First-principles data

cubic indium(III) oxide, N_O-N_O associate, charge +3, spin 1/2, about C1 symmetry, nucleus: In with 5 O at 2.08 to 2.17 Å, 2.75 Å from the atom with the most spin / DD-PBE0 on HSE06 geometries / NQCC of ¹¹⁵In 232 MHz / net spin within the atom's Voronoi cell 0.005 electrons
acid hydrolysis of the Si–O bond in Si(OH)3-OHf(OH)3 (hafnium silicate cluster model) with H3O⁺ in aqueous solution, 3 further explicit waters, etchant at 1 mol/L, associative path / ωB97M-V/C-PCM//B3LYP-D4 (remark: this method missed its lab check; includes the metal's uptake of water; the metal may hold too few waters; forms with a further bridge, which can be much lower, were left out) / ΔG(separated reactants → product complex) at 25 °C -59.3 kJ mol⁻¹
InGaZnO4 (IGZO) [P2/m, #10], Se_O defect, Ga and Zn ordered in rows, charge +1, spin 1/2, on the O site with 2 Ga and 2 Zn at a mean 2.03 Å, about Cs symmetry, nucleus: O with 2 Ga at 1.88 Å and 1 Zn at 2.03 Å, 2.92 Å from the atom with the most spin / DD-PBE0 on HSE06 geometries (remark: this charge is never the stable one) / ¹⁷O Fermi contact term -22.0 MHz / anisotropic ¹⁷O hyperfine coupling constant b (A∥ = a + 2b) -7.29 MHz / e²qQ/h for ¹⁷O 6.39 MHz / net spin within the atom's Voronoi cell 0.042 electrons
hydrogenated amorphous silicon-carbon alloy (a-SiC:H) with 42 at.% H (model composition Si40C44H60), reaction Si-H + H2 → Si-H + H2 of one molecule with one Si-H bond, at one 1.5 Å bond picked as typical, with the attacked Si bonded to 1 H and 3 C, and the leaving H to 1 Si / PBE0-D3(BJ) on r2SCAN+rVV10 geometries (remark: not checked against measurements; the glass is a bond-switching model) / energy of the unreacted molecule adjacent to the bond vs. the isolated molecule and guest-free glass 0.36 eV
non-crystalline Ga2O3, O atom (neighbours Ga at 1.84 Å (which has 5 O), Ga at 1.86 Å (4 O), Ga at 1.97 Å (6 O)), defect-free, quenched sample 3 / HSE06 ΔSCF on r2SCAN geometries (remark: not checked against measurements; a learned potential made the glass) / core-electron binding energy shift ΔCEBE of O 1s from the O mean in the defect-free film -0.66 eV
gaseous BeF2, name: beryllium difluoride / B2GP-PLYP-D3(BJ)//ωB97X-D3(BJ) (remark: not checked against measurements; the ion is at best metastable) / electron affinity E(optimized neutral) − E(optimized anion) -0.08 eV / first VDE of the corresponding monoanion 0.54 eV
Al_ads on free-standing monolayer penta-PdSe2 / r2SCAN+rVV10 / favored charge state with the Fermi energy at the gap centre 0.00 e
α-quartz silica, B_Si-N_O associate, charge 0, spin 1, about C1 symmetry, nucleus: O with 1 B at 1.43 Å and 1 Si at 1.61 Å, 2.34 Å from the atom with the most spin / r2SCAN on HSE06 geometries (remark: the ground state is unsure; HSE06, which gave the structure, may spread the hole too far) / e²qQ/h for ¹⁷O -5.48 MHz / net spin within the atom's Voronoi cell 0.123 electrons
the reaction cyclo[CCH(O)CH2CH2CCHCH2CH2]* + O* → cyclo[CCH(O)CH2CH2CCHCH2CH]* + OH* on Rh(111) / harmonic transition-state theory on rev-vdW-DF2 (remark: this method missed its lab check on barriers; only an estimate, as no saddle converged) / lg(k_f/s⁻¹) at 200 °C, site-normalised, unit coverages 3.2 / lg(k_f/s⁻¹) at 300 °C, site-normalised, unit coverages 5.0 / lg(k_f/s⁻¹) at 400 °C, site-normalised, unit coverages 6.3 / 300 °C reverse rate constant per site at unit coverages, log10(k/s⁻¹) 3.3
YAl3N4 [Cm, #8], Ti_Y defect, an ordered alloy / DFT (r2SCAN) / net atomic charge of Ti from Bader analysis, defect charge state +1 2.02 e
a-Al2O3 with an OH site density of 7.2 sites/nm², WF6 adsorbed on a full inhibitor layer of acetic acid (bound by AcOH + OH* → C2H3O2* + H2O; 5.4 per nm²), 1.11 nm² cell, gas at 10 Pa / transition-state theory on ωB97M-V//r2SCAN+rVV10 (remark: not checked against measurements; one patch of a glass that a learned potential made; the reference layer relaxed to a lower form; the slab has a lower form; with estimated vibrations) / common logarithm of the fraction of sites occupied by the intact molecule at equilibrium at 400 °C, disregarding reactions -10.7
BHOC(CF3)(CHC(CF3)(O))* → BOC(CF3)(CHC(CF3)(O))* + H* on Ir(111) / rev-vdW-DF2 (remark: the barrier may be too low, as DFT didn't follow the whole path) / stretched B-H bond length in the TS geometry (bond breaking) 1.60 Å / modulus of the imaginary harmonic frequency of the transition structure on a rigid slab 250 cm-1 / q_ads(TS), net Bader charge -0.70 e / change in forward activation energy on including zero-point energy -0.16 eV
non-polar orthorhombic (Pbcn) ZrO2 with In on 12.5% of the cation sites and Ta on 12.5% of the cation sites, stress-free, one quasi-random Zr24In4Ta4O64 cell / r2SCAN+rVV10 (remark: not checked against measurements) / smallest pseudocubic lattice constant 4.967 Å / middle pseudocubic lattice parameter 5.195 Å / longest pseudocubic lattice parameter 5.675 Å
regular O atom near the a-HfO2/a-InGaZn4O7 interface, 2.9 Å into the amorphous InGaZn4O7 from interface 2, total charge +1, reaction: O-H → H on another O, sought towards the channel's middle / DFT (r2SCAN) (remark: one path at one site in one model; the reactants have a lower arrangement; not checked against measurements) / forward reaction barrier 0.34 eV / reaction energy (negative = exothermic) 0.17 eV
the aqueous cleavage of the Ge-Ge bond of Ge(GeH3)2F-GeH3 (a cluster model of germanium) by HF2⁻, 3 further explicit waters, etchant at 1 mol/L, associative path / PBE0-D3(BJ)/SMD//B3LYP-D4 (remark: this method missed its lab check) / G_rel of the reactant complex (RC) at 25 °C, with the infinitely separated reactants set to zero 30.1 kJ mol⁻¹ / free energy of intermediate 1 (adduct) at 25 °C with respect to the separated reactants 36.6 kJ mol⁻¹ / second-intermediate free energy referenced to the free reactants (bond broken, entering group bonded to the centre, 25 °C) 136.4 kJ mol⁻¹ / ΔG(separated reactants → product complex) at 25 °C 31.8 kJ mol⁻¹
Au(111) (clean surface), ordered monolayer of the phosphonic acid C10H6F17O3P (R-PO(OH)2 → RPO3H* + ½ H2, R = 1H,1H,2H,2H-perfluorodecyl), 2.29 molecules per nm², 1 per cell / rev-vdW-DF2 (remark: this kind of calculation missed its lab check; without the herringbone reconstruction) / z_max(molecules) − z_max(uncoated surface), excluding H atoms 11.6 Å